FeZr6Te2 (P-62m), +3% [1-100] uniaxial strain, lateral dimensions fixed by PBEsol → density of states N(E) averaged over approximately E_F ± 0.2 eV 0.791 states/eV per atom, strain-induced change in total energy 11.25 meV per atom
Ag2Mg (Fd-3m), lattice fixed to that of MgCu2 by r2SCAN → density of states N(E) averaged over approximately E_F ± 0.2 eV 0.395 states/eV per atom